Computed values

r2SCAN predicts that an O_{i} center in bixbyite yttrium(III) oxide (charge 0, atom: Y with 7 O at 2.25 to 2.43 Å, 2.4 Å from the defect) has a QTAIM atomic charge of Y in the ground state of 2.21 e and an Y Bader charge variation ΔQ with respect to the perfect lattice of 0.01 e.